crystal & system & method & remark & mean bond length in cation plane 1 from the P+ surface [Å] & mean bond length in cation plane 2 from the P+ surface [Å] & mean bond length in cation plane 3 from the P+ surface [Å] & mean bond length in cation plane 4 from the P+ surface [Å] & mean bond length in cation plane 5 from the P+ surface [Å] & mean bond length in cation plane 6 from the P+ surface [Å] \\
\hline
polar o-phase (Pca21) HfO$_2$ (011) film with 8 layers of metal ions and vacuum on both sides & polar axis c, at -3% biaxial strain, bare & r2SCAN+rVV10 & not checked against measurements; it may have no barrier to the lower form; only metastable & 2.028 & 2.097 & 2.087 & 2.104 & 2.101 & 2.106 \\